* initially bare Mo(100), after adsorbing 7.6 F per nm², removal of one surface atom as MoF4(g), 0.79 nm² cell: rev-vdW-DF2//r2SCAN+rVV10 (remark: not checked against measurements; an upper bound; r2SCAN+rVV10's magnetism here may be an artefact) removal energy (at the easiest site found, with any ligands taken from the surface) 7.15 eV
* gas-phase reaction SiBr(CH3)3 → Si(CH3)3 + Br: ωB97M-V//PBE0-D3(BJ) (remark: not checked against measurements) reaction enthalpy at 298 K 421.2 kJ/mol
* NiSi [Pnma, orthorhombic], unsupported nanowire of diameter 0.77 nm with its axis along [100], made, 20 atoms/cell, cell formula Ni$_{10}$Si$_{10}$: RPBE on rescaled r2SCAN geometries (remark: not checked against measurements; partly reconstructed from the ideal cut) excess energy over the bulk crystal (0 K) 0.630 eV/atom, excess energy per nominal surface area (0 K) 1.58 J/m²
* monoclinic Ga$_2$O$_3$, N$_{\mathrm{O}}$-Va$_{\mathrm{Ga}}$ associate, charge +3, at a 4-fold site of Ga and a 3-fold site of O, C1 but nearly Cs symmetry, atom: the defect's N, with 3 O as neighbours: DFT (r2SCAN) (remark: the defect's name may not fit its relaxed structure) single-atom (Einstein) wavenumber (stiffest axis, with all other atoms held) 925 cm-1, single-atom (Einstein) wavenumber (middle axis, with all other atoms held) 879 cm-1, single-atom (Einstein) wavenumber (softest axis, with all other atoms held) 579 cm-1
* bare Cu(111), reaction HfCp(NMe2)3 → C11H22HfN3* + H* (by C-H scission; HfCp(NMe2)3 = (cyclopentadienyl)tris(dimethylamido)hafnium) at a full inhibitor layer of ethanethiol (bound by EtSH → C2H5S* + ½ H2; 6.1 per nm²), less one molecule per cell,, 1.48 nm² cell, gas at 10 Pa: transition-state theory on rev-vdW-DF2//r2SCAN+rVV10 (remark: not checked against measurements; a product has no bond to the surface, and might desorb; the inhibitors move aside, over an unknown barrier; with estimated vibrations) log10 of the reverse rate constant in s⁻¹ (250 °C) 6.0
* the gas-phase reaction Si(NMe2)3(NiPr2) → Si(NMe2)3 + NiPr2: a collision-limit estimate on CCSD(T)//PBE0-D3(BJ) (remark: not checked against measurements) log10 of an upper bound on the high-pressure rate constant in s⁻¹ (200 °C) -21.3, log10 of an upper bound on the high-pressure rate constant in s⁻¹ (300 °C) -13.7, log10 of an upper bound on the high-pressure rate constant in s⁻¹ (400 °C) -8.5
* CHF$_3$/TiN(100), clean surface, molecular adsorption, coverage 0.86 nm⁻²: rev-vdW-DF2 (remark: the same calculation in r2SCAN+rVV10 missed its lab check; the program warned about an electronic state) adsorption energy (negative if bound) -0.29 eV
* monolayer MoS2, with one top S in 16 missing, etch step F2(g) → F (on 1 S) + F (on 3 Mo) (F2 breaking its F-F bond), 1.40 nm² cell: rev-vdW-DF2//r2SCAN+rVV10 (remark: not checked against measurements) reaction energy (from the separated reactants to the product) -4.62 eV
* α-quartz SiO$_2$, point defect Al$_{\mathrm{Si}}$, charge +1, spin 1, about C2 symmetry, nucleus: O with 1 Si at 1.69 Å and 1 Al at 1.80 Å, with the most spin, mean of 2 alike: r2SCAN on HSE06 geometries (remark: HSE06, which gave the structure, may spread the hole too far; in a test radical the isotropic part was over 25% off the all-electron value) isotropic ¹⁷O hyperfine coupling a -32.6 MHz, axial ¹⁷O hyperfine coupling b (A∥ = a + 2b) -43.6 MHz
* dissociative attachment process e + AlOI → I⁻ + AlO in the gas phase: PBE0-D3(BJ)//ωB97X-D3(BJ) (remark: not checked against measurements) thermochemical threshold energy at 0 K -0.03 eV
* amorphous InGaZnO4 (cooled at 270 K/ps), O atom (bonded to 1 In and 3 Zn; 2.82 Å from the defect) at interstitial H (charge -1; as H on metal; nearest metals Zn at 1.7 Å, In at 1.9 Å, Ga at 2.9 Å, In at 3.1 Å and Ga at 3.5 Å): DFT (r2SCAN) (remark: not checked against measurements; a learned potential made the glass; usually not the lowest form at this charge; includes a lasting rearrangement of the glass; without the cell's charged background, about 0.2 eV higher per unit of positive charge; with the core hole its sign may differ) initial-state O 1s binding-energy shift (relative to its element's mean in the defect-free film) 0.00 eV, initial-state O 1s binding-energy shift (relative to the same atom without the defect) -0.16 eV
* clean Ru(0001), surface Ru atom (bonded to 9 Ru, and to N of the adsorbate; 0.1 Å above the adsorbate-free surface's top heavy atom) beside intact adsorbed HNMe2, areal coverage of 0.99 per square nanometer: RPBE ΔSCF on r2SCAN+rVV10 geometries (remark: its lab check passed, but had no case like this) core-level Ru 3d5/2 binding energy (from the Fermi level, calibrated to one measured line) 279.83 eV, core-level Ru 3d5/2 binding-energy shift (relative to the substrate's own line) -0.17 eV
* nitrogen incorporated in place of oxygen in the amorphous In$_2$O$_3$ network, averaged over sites: DD-PBE0 (remark: a learned potential made the glass; not checked against measurements, and a related check on crystals missed; a single hole may be bound too weakly) transition level below conduction band (+1/0) 0.44 eV, transition level below conduction band (0/-1) 0.62 eV, transition level above valence band (+1/0) 2.19 eV, transition level above valence band (0/-1) 2.02 eV
* amorphous In-Ga-Zn oxide (In:Ga:Zn = 2:1:1), O atom (bonded to 1 In and 2 Ga at 1.83 to 2.12 Å), defect-free, quenched sample 2: r2SCAN with semicore states (remark: such values missed their lab check; a learned potential made the glass) quadrupole coupling C_Q of ¹⁷O 3.88 MHz
* aqueous-phase reaction with reactants H$_3$PO$_4$ + Si(OH)$_3$(OP(O)(OH)$_2$) and products P(O)(OH)$_2$(OP(O)(OH)$_2$) + Si(OH)$_4$, pure water as a continuum only, non-dissociated solutes at 1 mol/L: DLPNO-CCSD(T)/CBS//B3LYP-D4 plus ωB97M-V/SMD solvation (remark: checked against only a few measurements) Gibbs energy of reaction at 25 °C 20.5 kJ/mol
* gas-phase dissociation BCl3(py)⁻ → BCl2(py)⁻ + Cl, py: pyridine: ωB97M-V//ωB97X-D3(BJ) (remark: not checked against measurements) dissociation energy at 0 K 4.27 eV